formula & system & functional & remark & cross section at the 1st of 3 maxima in the O K-edge NEXAFS spectrum [Mb] & X-ray absorption cross-section σ at the 2nd of 3 O K-edge peaks [Mb] & peak absorption cross section σ$_{peak}$ at the oxygen K edge (3rd peak out of 3) [Mb] \\
\hline
low-density amorphous InGaZnO$_{4}$ (4.75 g/cm³) & O atom (neighbours Zn at 1.84 Å (which has 4 O), In at 2.04 Å (5 O), In at 2.05 Å (5 O)), non-defective cell, melt-quench realization 1, spectrum broadened by 1 eV, photon energies calibrated using the experimental ZnO peak & r2SCAN with half a core hole & not checked against measurements; a learned potential made the glass & 0.86 & 0.73 & 0.54 \\